Computed values

We ran RPBE//rev-vdW-DF2 on the CH$_3$N(CH$_2$)CH$_2$* + O* → CH$_3$N(CH)CH$_2$* + OH* step on the (110) surface of Mo (remark: not checked against measurements) and found that its reaction energy relative to isolated adsorbed species, without coadsorbate interactions is 0.76 eV.

When the reaction Ti(N(CH3)2)2(Cp)* → Ti(N(CH3)2)(Cp)* + N(CH3)2* on N/Ti-terminated TiN(100) is calculated with RPBE//rev-vdW-DF2 (remark: this method puts whole depositions too far uphill), the reaction energy relative to isolated adsorbed species, without coadsorbate interactions is 0.03 eV.

When the reaction TaBr3* → TaBr2* + Br* on Al-terminated Al3Ta(110) is calculated with RPBE//rev-vdW-DF2 (remark: this method puts whole depositions too far uphill), the reaction energy relative to isolated adsorbed species, without coadsorbate interactions is -0.21 eV.

When the elementary step SiH$_2$N(CH$_3$)$_2$* + * → N(CH$_3$)$_2$* + SiH$_2$* on tetragonal MoSi$_2$(112) with Si termination is calculated with rev-vdW-DF2 (remark: not checked against measurements), the reaction energy relative to isolated adsorbed species, without coadsorbate interactions is 0.13 eV.

We ran r2SCAN+rVV10 on the reaction Hf-N + NH3 → Hf-NH2 + H-N of one molecule with one Hf-N bond in amorphous phase of Hf$_2$Si$_2$O$_5$N$_2$ (mean over 3 typical bonds) (remark: this method missed its lab check on reaction energies; a learned potential made the glass; the search is unsure in glasses with a metal; at some sites the attacked bond doesn't fully break; at some sites it includes a lasting rearrangement of the glass) and found that its E(product) − E(empty glass) − E(free molecule) is 0.37 eV.

We ran optB88-vdW//rev-vdW-DF2 on the reaction Hf(CH3NCH2)(N(CH3)2)* → Hf(N(CH3)2)* + CH3NCH2* on Si-terminated HfSi(210) (axes b < c < a) (remark: this method puts whole depositions too far uphill) and found that its reaction energy relative to isolated adsorbed species, without coadsorbate interactions is 1.33 eV.

When the reaction O-H* + Mo(C6H6)2 → O-Mo(C6H6)(C6H6·H)* on methylated amorphous SiO2 (a model of SiOCH), with 2.8 Si-CH3 and 1.4 OH per nm² (1.45 nm² cell) is calculated with rev-vdW-DF2//r2SCAN+rVV10 (remark: not checked against measurements; a structure isn't fully relaxed; one patch of a glass that a learned potential made; the slab may have a lower form), the energy of the adsorbed products relative to the separated reactants is -0.39 eV.

We ran RPBE//rev-vdW-DF2 on the surface reaction CH$_3$CHCH_ads → CH$_3$CCH_ads + H_ads on single-crystal Ru(0001) (remark: not checked against measurements) and found that its reaction energy relative to isolated adsorbed species, without coadsorbate interactions is -0.42 eV.

When the reaction aniline → NHPh* + H* (by N-H scission) on a-Al$_2$O$_3$ with an OH site density of 7.2 sites/nm² (1.11 nm² cell) is calculated with optB88-vdW//r2SCAN+rVV10 (remark: not checked against measurements; one patch of a glass that a learned potential made; other bonds change too; the slab has a lower form), the energy of the adsorbed products relative to the separated reactants is -0.78 eV.

When the decomposition of chemisorbed or physisorbed Al(CH$_3$)F$_2$ to surface-bound Al(CH$_3$)F and F on Al/Ir-terminated IrAl(110) is calculated with RPBE//rev-vdW-DF2 (remark: this method puts whole depositions too far uphill), the reaction energy relative to isolated adsorbed species, without coadsorbate interactions is 0.61 eV.

We ran RPBE//rev-vdW-DF2 on the reaction BBB* → B2* + B* on Ni-terminated δ-Ni2Si(100) (axes b < a < c) (remark: not checked against measurements) and found that its reaction energy relative to isolated adsorbed species, without coadsorbate interactions is 0.60 eV.

When the step in which surface-bound Al(N(CH3)2)2 and RhCl(PF3)2 react to leave Al(N(CH3)2)2Cl and Rh(PF3)2 bound to the (110) face of RhAl terminated by aluminum and rhodium is calculated with RPBE//rev-vdW-DF2 (remark: this method puts whole depositions too far uphill), the reaction energy relative to isolated adsorbed species, without coadsorbate interactions is -1.07 eV.

We ran RPBE//r2SCAN+rVV10 on the etch step (*Ge)2GeCl2 → the surface without it + GeCl2(g) (GeCl2 leaving; once the site has reacted with 1 HCl) on Ge(100)-(2×1) passivated with one Cl per dimer atom (two per dimer) (1.28 nm² cell) (remark: not checked against measurements; includes the strain of a crowded layer) and found that its ΔE to the adsorbed final state, prior to desorption is 0.05 eV.

When the reaction O-H* + Hf(MeCp)2Me2 → O-Hf(MeCp)2Me* + CH4 (Hf(MeCp)2Me2 = dimethylbis(methylcyclopentadienyl)hafnium) on hydroxylated m-ZrO$_2$($\bar{1}$11) with 4.5 × 10¹⁴ bridging OH/cm² (1.33 nm² cell) is calculated with HSE06-D3(BJ)//r2SCAN+rVV10 (remark: not checked against measurements), the energy of the adsorbed products relative to the separated reactants is -3.01 eV, the net reaction energy with reactants and products at infinite separation is -2.88 eV and the gaseous product desorption energy is 0.13 eV.

We ran optB88-vdW//rev-vdW-DF2 on the elementary step acacH* → acac* + H* on the (111) surface of rhodium (Hacac: acetylacetone (enol), acac: acetylacetonate) (remark: not checked against measurements) and found that its reaction energy relative to isolated adsorbed species, without coadsorbate interactions is -0.11 eV.

We ran RPBE//rev-vdW-DF2 on the splitting of surface-bound C$_2$H$_2$ into 2 surface-bound CH fragments on silicon-terminated TaSi$_2$(10$\bar{1}$2) (remark: not checked against measurements) and found that its reaction energy relative to isolated adsorbed species, without coadsorbate interactions is -0.33 eV.

When the surface reaction SiCl(CH$_3$)$_3$_ads → Si(CH$_3$)$_3$_ads + Cl_ads on single-crystal Cu(111) is calculated with optB88-vdW//rev-vdW-DF2 (remark: not checked against measurements), the reaction energy relative to isolated adsorbed species, without coadsorbate interactions is -0.04 eV.

When the reaction dmap* → CH3N(CH3)CH2C(CH3)O* + H* on Ni/Si-terminated NiSi(010) (axes b < a < c) (dmap: 1-dimethylamino-2-propoxide) is calculated with optB88-vdW//rev-vdW-DF2 (remark: not checked against measurements), the reaction energy relative to isolated adsorbed species, without coadsorbate interactions is -0.26 eV.

We ran r2SCAN+rVV10//rev-vdW-DF2 on the CH$_3$CH(C)NCHC* + O* → CH$_3$C(C)NCHC* + OH* step on the (111) surface of Ni (remark: not checked against measurements) and found that its reaction energy relative to isolated adsorbed species, without coadsorbate interactions is -0.50 eV.

We ran HSE06-D3(BJ)//r2SCAN+rVV10 with a ωB97M-V cluster correction on the reaction H* + Cl* → HCl(g) (recombinative desorption) at the two atoms of one dimer (Ge-H and Sn-Cl) on otherwise H-covered Ge(001)-2×1 (2.56 nm² cell) (remark: not checked against measurements) and found that its reaction energy to the separated products is 2.02 eV, its energy change of reaction up to the adsorbed products is 1.75 eV and its ΔE$_{des}$ of the gaseous product is 0.27 eV.

When the reaction HI* + O* → OH* + I* on Al-terminated γ-TiAl(110) is calculated with RPBE//rev-vdW-DF2 (remark: not checked against measurements), the reaction energy relative to isolated adsorbed species, without coadsorbate interactions is -0.56 eV.

We ran optB88-vdW//rev-vdW-DF2 on the reaction CH2CNH* → CH2CN* + H* on Al-terminated RuAl(100) (remark: not checked against measurements) and found that its reaction energy relative to isolated adsorbed species, without coadsorbate interactions is 0.04 eV.

We ran rev-vdW-DF2//r2SCAN+rVV10 on the reaction O-H* + Hf(MeCp)2Me(OMe) → O-Hf(MeCp)2Me* + MeOH (Hf(MeCp)2Me(OMe) = methoxo(methyl)bis(methylcyclopentadienyl)hafnium) on a-TiO$_2$ with an OH site density of 4.1 sites/nm² (1.46 nm² cell) (remark: not checked against measurements; one patch of a glass that a learned potential made) and found that its energy of the adsorbed products relative to the separated reactants is -1.22 eV, its net reaction energy with reactants and products at infinite separation is -1.00 eV and its gaseous product desorption energy is 0.22 eV.

When the reaction Mo((CH3)3CN)2(NH2)* → Mo((CH3)3CNH)((CH3)3CN)(NH)* on Mo/N-terminated β-Mo2N(001) is calculated with optB88-vdW//rev-vdW-DF2 (remark: this method puts whole depositions too far uphill; the program warned about an electronic state), the reaction energy relative to isolated adsorbed species, without coadsorbate interactions is 0.20 eV.

We ran rev-vdW-DF2 on r2SCAN+rVV10 geometries on the reaction Si-O + NH3 → Si-NH2 + H-O of one molecule with one Si-O bond in amorphous phase of Si$_4$O$_5$N$_2$ (at one 1.61 Å bond picked as typical, with the attacked Si bonded to 3 O and 1 N, and the leaving O to 2 Si at an angle of 149° to the bond) (remark: the same calculation in r2SCAN+rVV10 missed its lab check on reaction energies; a learned potential made the glass; other bonds change too) and found that its E(product) − E(empty glass) − E(free molecule) is 1.62 eV.

When the reaction CH3* → CH2* + H* on Ru/Si-terminated CsCl-type RuSi(110) is calculated with optB88-vdW//rev-vdW-DF2 (remark: not checked against measurements), the reaction energy relative to isolated adsorbed species, without coadsorbate interactions is 0.51 eV.

We ran HSE06-D3(BJ)//r2SCAN+rVV10 on the reaction O-H* + Ru(EtCp)(dmpd) → O-Ru(EtCp)* + Hdmpd (Ru(EtCp)(dmpd) = (2,4-dimethylpentadienyl)(ethylcyclopentadienyl)ruthenium) on β-Si$_3$N$_4$(0001) with 6.0 OH/nm² and 6.0 NH/nm² (1.50 nm² cell) (remark: not checked against measurements; the slab has a lower form) and found that its energy of the adsorbed products relative to the separated reactants is -0.31 eV, its net reaction energy with reactants and products at infinite separation is 1.17 eV and its gaseous product desorption energy is 1.48 eV.

When the reaction Si-H* + SnCl4 → Si-SnCl3* + HCl on hydrogen-terminated silicon (110) surface with one H atom on each topmost Si (1.25 nm² cell) is calculated with optB88-vdW//r2SCAN+rVV10 (remark: not checked against measurements), the energy of the adsorbed products relative to the separated reactants is -0.51 eV, the net reaction energy with reactants and products at infinite separation is -0.20 eV and the gaseous product desorption energy is 0.32 eV.

When NbH$_3$* → NbH$_2$* + H* on the Si-terminated NbSi$_2$(10$\bar{1}$2) surface is calculated with optB88-vdW//rev-vdW-DF2 (remark: this method puts whole depositions too far uphill; the surface itself rearranges), the reaction energy relative to isolated adsorbed species, without coadsorbate interactions is -0.33 eV.

When the reaction cyclo[CCHCH2CHCHCHCHCH]* → CHCHCHCHCHCH2CHC* on Al-terminated θ-CuAl2(001) is calculated with rev-vdW-DF2 (remark: not checked against measurements), the reaction energy relative to isolated adsorbed species, without coadsorbate interactions is -0.43 eV.

When breakdown of CCHCHCC already adsorbed on Al/Co-terminated CoAl(110) into CHCC* and CHC* is calculated with rev-vdW-DF2 (remark: not checked against measurements), the reaction energy relative to isolated adsorbed species, without coadsorbate interactions is 1.02 eV.

When the reaction Si-O + HCl → Si-Cl + H-O of one molecule with one Si-O bond in amorphous phase of Si$_2$N$_2$O (at one 1.63 Å bond picked as typical, with the attacked Si bonded to 2 O and 2 N, and the leaving O to 2 Si at an angle of 135° to the bond) is calculated with rev-vdW-DF2 on r2SCAN+rVV10 geometries (remark: the same calculation in r2SCAN+rVV10 missed its lab check on reaction energies; a learned potential made the glass; the molecule splits at another bond first), the E(product) − E(empty glass) − E(free molecule) is 1.47 eV.